First-principles data

compound	case	functional	remark	optical dielectric constant ε_opt (E ∥ a)	electronic dielectric constant ε∞ along b	optical dielectric constant along the c axis
(Mg, La) co-substituted perovskite CaTiO3 (1 Mg on Ti sites and 2 La on Ca sites per 8 formula units)	minimum-energy configuration among those sampled, fully optimized, P1 symmetry, a ≤ b ≤ c in pseudocubic notation	PBEsol	the same calculation in PBEsol on the r2SCAN+rVV10 structure missed its lab check	5.84	5.76	5.74
anatase-type TiO2 with Ti-site co-doping by 1 Gd and 1 Ta per 8 formula units	most favorable arrangement found, P1 symmetry, no external stress, a ≤ b in the ideal anatase frame	PBEsol	the same calculation in PBEsol on the r2SCAN+rVV10 structure missed its lab check	6.12	5.92	5.44
rutile TiO2 with 1 Be for Ti and 2 Sb for Ti in 8 formula units	lowest arrangement found, stress-free, space group P1, the ideal rutile cell's axes a ≤ b	LDA	the same calculation in PBEsol on the r2SCAN+rVV10 structure missed its lab check; the rutile cell is partly reconstructed	5.50	5.59	6.14
rutile TiO2 with 2 Al_Ti and 1 V_O per 16-f.u. cell	lowest-energy configuration found, (001) film under -1% biaxial strain, space group Cm, ideal rutile axes with a ≤ b	PBEsol	the same calculation in PBEsol on the r2SCAN+rVV10 structure missed its lab check; the rutile cell can't hold a distortion that may lower it	6.26	6.26	7.62
rutile-type TiO2	(111) film clamped to the lattice of SnO2, space group Cc, the ideal rutile cell's axes a ≤ b	PBEsol	the same calculation in PBEsol on the r2SCAN+rVV10 structure missed its lab check	6.15	6.15	7.92
perovskite SrTiO3 with 4 Sr replaced by Ba in a supercell of 8 formula units	one quasi-random cell, (001) film at +3% biaxial strain, space group Ama2, pseudocubic axes a ≤ b	PBEsol on r2SCAN+rVV10 geometries	this method missed its lab check; for one orientation of the dopants	5.40	5.40	6.00
TiO2 (anatase, 8 f.u.) with Nd on 1 of the Ti sites and 1 H in interstitial positions	most favorable arrangement found, P1 symmetry, no external stress, a ≤ b in the ideal anatase frame	LDA	the same calculation in PBEsol on the r2SCAN+rVV10 structure missed its lab check	6.32	5.93	5.73
perovskite SrTiO3 with 4 Sr replaced by Ca in a supercell of 8 formula units	one quasi-random cell, (001) film at -3% biaxial strain, space group P42mc, pseudocubic axes a ≤ b	LDA	the same calculation in PBEsol on the r2SCAN+rVV10 structure missed its lab check; for one orientation of the dopants	5.86	5.86	5.14
Be-alloyed rock-salt MgO containing 4 Be in place of Mg per 16 formula units	one quasi-random cell, (111) film clamped to the lattice of TiN, space group P1, pseudocubic axes a ≤ b ≤ c	PBEsol on r2SCAN+rVV10 geometries	this method missed its lab check; for one orientation of the dopants	3.18	3.19	3.18
rutile-structured TiO2 with V-for-Ti and N-for-O substitutions (1 and 1, respectively, per 8-f.u. supercell)	lowest-energy config. found, stress = 0, SG Cm, ideal rutile axes, a ≤ b	PBEsol on r2SCAN+rVV10 geometries	this method missed its lab check	7.55	7.55	8.99
rutile-type TiO2	film with +1% biaxial strain in the (001) plane, I212121 symmetry, ideal rutile frame with a ≤ b	PBEsol	the same calculation in PBEsol on the r2SCAN+rVV10 structure missed its lab check; its symmetry isn't settled	7.01	7.01	8.70
a (110) superlattice of rutile TiO2 and GeO2	1 and 1 cation planes in turn, stress-free, space group Pmmm, the ideal rutile cell's axes a ≤ b	PBEsol on r2SCAN+rVV10 geometries	this method missed its lab check	5.72	5.72	6.78
layered Ruddlesden-Popper perovskite Sr2TiO4	(001) thin film, -1% in-plane biaxial strain, I4/mmm, ideal Ruddlesden-Popper setting with a ≤ b	PBEsol	the same calculation in PBEsol on the r2SCAN+rVV10 structure missed its lab check	5.16	5.16	4.81
(Al, Ta) co-doped rutile TiO2 with 1 Al and 1 Ta on Ti sites in 8 formula units	lowest-energy configuration found, (110) film under 0% biaxial strain, space group Cm, ideal rutile axes with a ≤ b	PBEsol on r2SCAN+rVV10 geometries	this method missed its lab check; for one orientation of the dopants	6.50	6.50	7.51
perovskite modification of SrHfO3	space group Pnma, zero stress, pseudocubic axes with a ≤ b ≤ c	PBEsol	the same calculation in PBEsol on the r2SCAN+rVV10 structure missed its lab check	4.42	4.45	4.45
rutile-structured TiO2 with Al-for-Ti and F-for-O substitutions (2 and 2, respectively, per 8-f.u. supercell)	lowest-energy config. found, stress = 0, SG Cm, ideal rutile axes, a ≤ b	PBEsol on r2SCAN+rVV10 geometries	this method missed its lab check	5.38	5.38	6.52
rutile TiO2 with 1 Ba for Ti and 2 interstitial H in 16 formula units	lowest arrangement found, stress-free, space group P1, the ideal rutile cell's axes a ≤ b	LDA	the same calculation in PBEsol on the r2SCAN+rVV10 structure missed its lab check; the rutile cell is partly reconstructed; the rutile cell can't hold a distortion that may lower it	6.64	6.74	7.66
perovskite SrTiO3 with 1 V_Ti + 2 V_O per 8 f.u.	minimum-energy configuration among those sampled, fully optimized, P1 symmetry, a ≤ b ≤ c in pseudocubic notation	LDA	the same calculation in PBEsol on the r2SCAN+rVV10 structure missed its lab check	5.45	5.44	5.44
rutile TiO2	(001) film clamped to the lattice of RuO2, space group P42/mnm, the ideal rutile cell's axes a ≤ b	PBEsol	the same calculation in PBEsol on the r2SCAN+rVV10 structure missed its lab check	7.63	7.63	8.66
TiO2 (anatase, 8 f.u.) with Ga on 1 of the Ti sites and 1 Li in interstitial positions	most favorable arrangement found, P222 symmetry, no external stress, a ≤ b in the ideal anatase frame	PBEsol	the same calculation in PBEsol on the r2SCAN+rVV10 structure missed its lab check	6.44	6.44	5.88
anatase cell of 8 TiO2 units with 2 of its titanium atoms replaced by zirconium	one SQS supercell relaxed to zero stress, P-1 symmetry, parent anatase axes, a ≤ b	PBEsol	the same calculation in PBEsol on the r2SCAN+rVV10 structure missed its lab check	6.21	6.14	5.64
rutile TiO2 with 1 Ti replaced by Zr in a supercell of 8 formula units	epitaxial (110) film fully strained on an IrO2 substrate, P1 phase, parent rutile axes a ≤ b	PBEsol on r2SCAN+rVV10 geometries	this method missed its lab check; for one orientation of the dopants	7.25	7.27	7.76
perovskite SrTiO3	(001) film clamped to the lattice of SrIrO3, space group Ima2, pseudocubic axes a ≤ b	PBEsol	the same calculation in PBEsol on the r2SCAN+rVV10 structure missed its lab check	5.94	5.94	6.20
layered Ruddlesden-Popper perovskite Sr5Ti4O13	(001) film at +3% biaxial strain, space group Cmc21, the ideal Ruddlesden-Popper cell's axes a ≤ b	PBEsol on r2SCAN+rVV10 geometries	this method missed its lab check	5.27	5.27	5.48
Ruddlesden-Popper Sr2TiO4 with 4 Ba for Sr in 4 formula units	lowest arrangement found, stress-free, space group P4/nmm, the ideal Ruddlesden-Popper cell's axes a ≤ b	PBEsol	the same calculation in PBEsol on the r2SCAN+rVV10 structure missed its lab check	5.25	5.25	4.94
Sr3Ti2O7:Hf (Ruddlesden-Popper structure, 1 Hf in place of Ti per 2 f.u.)	stress-free, space group C2, the ideal Ruddlesden-Popper cell's axes a ≤ b	PBEsol	the same calculation in PBEsol on the r2SCAN+rVV10 structure missed its lab check; its symmetry isn't settled	5.15	5.15	4.99
anatase cell of 8 TiO2 units with 1 of its titanium atoms replaced by silicon	(001) film at -2% biaxial strain, space group P2, the ideal anatase cell's axes a ≤ b	LDA	the same calculation in PBEsol on the r2SCAN+rVV10 structure missed its lab check	6.32	6.32	5.94
layered Ruddlesden-Popper perovskite Ba2ZrO4	zero-stress I4/mmm geometry, axes as in the high-symmetry RP parent cell, a ≤ b	PBEsol on r2SCAN+rVV10 geometries	this method missed its lab check; functionals give different space groups	4.51	4.51	4.64
rock-salt polymorph of MgO	(001) film, -1% epitaxial strain, I4/mmm structure, pseudocubic cell with a ≤ b	PBEsol on r2SCAN+rVV10 geometries	this method missed its lab check	3.12	3.12	3.16
anatase-type TiO2 with Ti-site co-doping by 2 Y and 1 W per 8 formula units	most favorable arrangement found, P1 symmetry, no external stress, a ≤ b in the ideal anatase frame	PBEsol on r2SCAN+rVV10 geometries	this method missed its lab check; the anatase cell is partly reconstructed	5.45	5.66	4.99
anatase cell of 8 TiO2 units with 2 of its titanium atoms replaced by hafnium	one SQS supercell relaxed to zero stress, P-1 symmetry, parent anatase axes, a ≤ b	PBEsol	the same calculation in PBEsol on the r2SCAN+rVV10 structure missed its lab check; functionals give different space groups	6.16	6.03	5.56
perovskite modification of BaTiO3	(110) film clamped to the lattice of SrRuO3, space group Amm2, pseudocubic axes a ≤ b	LDA	the same calculation in PBEsol on the r2SCAN+rVV10 structure missed its lab check	6.29	6.29	6.60